Computed values

Compound; Space group; System; Method; Remark; Result
Pd3CdMgSi; R3m; +1.6% uniaxial strain along [1-100]; vdW-DF3-opt2; -; volume per atom 16 Å³ per atom
Mg2Zn2SnSiO8; C2/m; -; SevenNet-l3i5 (machine-learned potential); without LO-TO splitting; maximum zone-center phonon frequency (no LO-TO splitting) 669 cm⁻¹
Ru3As2; P-3m1; -; DFT (PBEsol); -; near-Fermi-level density of states (DOS, window half-width ≈ 0.2 eV) 0.672 states/eV per atom
In2S; Cmcm; -3% biaxial strain in the (001) plane; optB86b-vdW; -; near-Fermi-level density of states (DOS, window half-width ≈ 0.2 eV) 0.228 states/eV per atom
ZnCuScMg; F-43m; -; SevenNet-l3i5 (machine-learned potential); -; "longitudinal wave velocity of the polycrystalline aggregate 4.981 km s⁻¹; polycrystalline transverse sound velocity 2.461 km s⁻¹; Debye characteristic temperature from elastic data 320.1 K"
Ir6CoFe2; P-31m; +4.5% biaxial strain in the (0001) plane, other dimensions held; PBEsol+DMFT; -; "largest long-lived d-shell local moment in the paramagnetic state 2.382 μB; largest instantaneous d-shell magnetic moment 2.695 μB"
Al2TaF8; C2/m; -; rVV10; -; E_f -2.8 eV/atom
Pt3W; I4/mmm; at 5 GPa; DFT (r2SCAN); -; softest optical mode frequency at q = 0 (negative if unstable) 109.4 cm⁻¹
Ca6ZrSe8; Fm-3m; at 2 GPa; DFT (r2SCAN); -; volume per atom 26 Å³ per atom
TlRb2I3; Immm; -; DFT (PBEsol); -; "softest optical mode frequency at q = 0 (negative if unstable) 23.53 cm⁻¹; direction-averaged optical dielectric constant 3.705; orientationally averaged refractive index in the long-wavelength limit 1.925"
GaNaGeSe2S2; C2; -; DFT (PBEsol); -; E_f -0.6 eV/atom
PdPtFe2; P4/mmm; -; SevenNet-l3i5 (machine-learned potential); -; "Hill-averaged shear modulus GH 52.40 GPa; E_VRH 143.3 GPa; C11 200.7 GPa; C12 155.3 GPa; C13 154.5 GPa; C33 323.0 GPa"
PdPtH6; R-3; +1.6% biaxial strain in the (10-10) plane; DFT (r2SCAN); without LO-TO splitting; maximum zone-center phonon frequency (no LO-TO splitting) 2076 cm⁻¹
NbW2S3Se3; Cm; -; r2SCAN+D3(BJ); -; near-Fermi-level density of states (DOS, window half-width ≈ 0.2 eV) 0.310 states/eV per atom
ZnNa2OTe; P4/mmm; -; DFT (PBEsol); -; E_f -0.9 eV/atom
Al2In5As5P2; R3m; -; DFT (r2SCAN); -; "density ρ 4.850 g/cm³; average nearest-neighbor distance 2.533 Å; a-axis lattice constant 4.187 Å; c-axis lattice parameter 72.00 Å; average P-site bond length (4 nearest neighbors) 2.540 Å"
AgLaCaS3; P21/m; -; DFT (PBEsol); -; softest optical mode frequency at q = 0 (negative if unstable) 56.76 cm⁻¹
Al3In2As4Sb; Cm; -; DFT (r2SCAN); -; "density ρ 4.649 g/cm³; average nearest-neighbor distance 2.513 Å; a-axis lattice constant 13.85 Å; b lattice parameter 4.205 Å; c-axis lattice parameter 10.28 Å; conventional unit cell angle β 119.2 degrees"
Ge3Si; P3m1; -2% biaxial strain in the (0001) plane; DFT (r2SCAN); -; "a-axis lattice constant 3.869 Å; c-axis lattice parameter 6.557 Å; density ρ 4.804 g/cm³; average nearest-neighbor distance 2.390 Å; shortest bond length from Ge to its first coordination sphere 2.378 Å; maximum distance from Ge to its first-shell neighbors 2.457 Å"
MoScC2; P63/mmc; -; PET-MAD-S 1.6 (machine-learned potential); -; E_f -0.6 eV/atom
NaCl-type ZnSe; -; +2% biaxial strain in the (001) plane; DFT (LDA); -; "near-Fermi-level density of states (DOS, window half-width ≈ 0.2 eV) 0.357 states/eV per atom; average vF 5.011 10⁵ m/s; strain energy Es 6.926 meV atom⁻¹; mean in-plane stress σ∥ (positive = tensile) 2.942 GPa"
Ni8CrV; P4/m; +2.4% biaxial strain in the (001) plane; mBEEF; -; volume per atom 11 Å³ per atom
Ru2Ge; Immm; -; DFT (PBEsol); -; volume per atom 14 Å³ per atom
Fr5CuO2Te; P4/mmm; -3% biaxial strain in the (110) plane; r2SCAN+D3(BJ)-ATM; -; volume per atom 38 Å³ per atom